Calculated properties

## fcc Rh(111) / Rh2Si-terminated MnP-type RhSi(101) junction, from bottom to top, 12:3 cell coincidence, strain no more than 2.4%, close-packed rows aligned
r²SCAN results
remark: an idealized interface
interlayer spacing (between the lower Rh and the upper RhSi): 2.43 Å
shortest Rh-Si distance (between the lower Rh and the upper RhSi): 2.27 Å
shortest Rh-Rh distance (between the lower Rh and the upper RhSi): 2.64 Å